Calculated properties

orthorhombic Ge2SSe (Pmc21) was studied in rev-vdW-DF2, where its hole effective mass (harmonic mean over directions) equals 0.428 mₑ.
monoclinic CuBiO3 (P21/c) was studied in r2SCAN+D3(BJ)-ATM, where its hole effective mass (harmonic mean over directions) equals 1.510 mₑ.
Within DFT (PBEsol), Ge2Bi2Se5 (Cm) (remark: doubtful: the gap is so narrow that the bands may be inverted) is found to have a hole effective mass (harmonic mean over directions) of 0.216 mₑ.
Within DFT (PBEsol), BaPb2Zr3O9 (C2) (remark: doubtful) is found to have a hole effective mass (harmonic mean over directions) of 2.178 mₑ.